crystal & system & functional & remark & result \\
\hline
amorphous HfO2 surface with an OH density of 6.7 nm⁻² & tetrakis(dimethylamido)molybdenum adsorbed, 1.19 nm² supercell, gas pressure 10 Pa & transition-state theory on HSE06-D3(BJ)//r2SCAN+rVV10 & not checked against measurements; a structure isn't fully relaxed; one patch of a glass that a learned potential made & log10 of the fractional coverage of physisorbed or chemisorbed intact molecules in equilibrium with the gas at 250 °C, not counting reactions -7.1 \\
bare TiN(100) & reaction [C5H4N]* + Mo(CO)6 → [C5H4N]Mo(CO)5* + CO at a full inhibitor layer of pyridine (bound by pyridine → C5H4N* + ½ H2; 4.5 per nm²), 1.78 nm² cell & optB88-vdW//r2SCAN+rVV10 & not checked against measurements; from a constrained structure, not a true saddle; its electronic state is in doubt & transition-state energy relative to the adsorbed state 5.60 eV \\
amorphous SiO2 surface with an OH density of 4.1 nm⁻² & reaction O-[C10H23Si]* + HfCl4 → O-HfCl3* + [C10H23Si]Cl at a full inhibitor layer of (dimethylamino)dimethyl(octyl)silane (bound by SiMe2(nOct)(NMe2) + H* → SiC10H23* + C2H7N; 2.8 per nm²), in-plane cell area 1.45 nm² & ωB97M-V//r2SCAN+rVV10 & not checked against measurements; one patch of a glass that a learned potential made; the slab has a lower form & adsorbed-product state energy with respect to the isolated reactants 0.92 eV; reaction energy from the separated reactants to the separated products 0.88 eV \\
Cu (111), bare & reaction Ru(EtCp)2 → C14H17Ru* + H* (by C-H scission; Ru(EtCp)2 = bis(ethylcyclopentadienyl)ruthenium) at a full inhibitor layer of butylsilane (bound by SiH3(nBu) → SiC4H11* + ½ H2; 6.1 per nm²), in-plane cell area 1.48 nm² & rev-vdW-DF2//r2SCAN+rVV10 & not checked against measurements; a surface atom is drawn up, over an unknown barrier; from a constrained structure, not a true saddle & energy of the transition state with respect to the separated reactants 4.47 eV; transition-state energy relative to the adsorbed state 4.91 eV; shift of the transition-state energy by the inhibitor, inhibited less uninhibited surface, each at its best site 4.13 eV \\
W (110), bare & reaction [C4H9S]* + LaCp3 → C5H5* + [C4H9S]La(C5H5)2 (LaCp3 = tris(cyclopentadienyl)lanthanum) at a full inhibitor layer of butanethiol (bound by BuSH → C4H9S* + ½ H2; 6.1 per nm²), less one molecule per cell,, 1.48 nm² supercell, gas pressure 10 Pa & transition-state theory on rev-vdW-DF2//r2SCAN+rVV10 & not checked against measurements; from a constrained structure, not a true saddle; the final products' energy is unknown; the reference layer relaxed to a lower form; with estimated vibrations & log10 of the site-normalised net rate (s⁻¹) at 150 °C, parallel reactions not considered -50.8; log10 of the site-normalised net rate (s⁻¹) at 250 °C, parallel reactions not considered -41.6; log10 of the site-normalised net rate (s⁻¹) at 350 °C, parallel reactions not considered -35.3 \\
Ru (0001), bare & reaction TiBr4 → TiBr3* + Br* at a full inhibitor layer of (dimethylamino)trimethylsilane (bound by SiMe3(NMe2) → SiC5H14N* + ½ H2; 1.9 per nm²), less one molecule per cell,, in-plane cell area 1.57 nm² & r2SCAN+rVV10 & not checked against measurements; an unconfirmed saddle; the inhibitors move aside, over an unknown barrier & energy of the transition state with respect to the separated reactants -3.93 eV; transition-state energy relative to the adsorbed state 0.50 eV; shift of the transition-state energy by the inhibitor, inhibited less uninhibited surface, each at its best site 0.42 eV \\